Computed values

| Compound | Symmetry | Method | Result |
|---|---|---|---|
| zinc phosphorus trisulfide | C2/m, No. 12 | r²SCAN+rVV10 | electric field gradient (EFG) Vzz at zinc nuclei -1.08 ×10²¹ V/m²; ηQ(Zn) 0.06; Zn NQCC (absolute value) 3.20 MHz; highest-frequency Zn NQR line 0.959 MHz; electric field gradient (EFG) Vzz at phosphorus nuclei -0.92 ×10²¹ V/m²; ηQ(P) 0.12 |
| CsCaInCl6 | P312, No. 149 | r²SCAN+rVV10 | electric field gradient (EFG) Vzz at cesium nuclei -5.22 ×10²¹ V/m²; ηQ(Cs) 0.00; Cs NQCC (absolute value) 0.433 MHz; highest-frequency Cs NQR line 0.093 MHz; electric field gradient (EFG) Vzz at calcium nuclei 0.74 ×10²¹ V/m²; ηQ(Ca) 0.00 |
| Ti8Bi | I4/mmm, No. 139 | DFT-r2SCAN | electric field gradient (EFG) Vzz at bismuth nuclei -13.7 ×10²¹ V/m²; ηQ(Bi) 0.00; Bi NQCC (absolute value) 140 MHz; highest-frequency Bi NQR line 23.3 MHz |
| Ba4Cu2O7 | P2_1/c, No. 14 | DFT-r2SCAN | electric field gradient (EFG) Vzz at copper nuclei -10.9 ×10²¹ V/m²; ηQ(Cu) 0.28; Cu NQCC (absolute value) 57.9 MHz; highest-frequency Cu NQR line 29.3 MHz |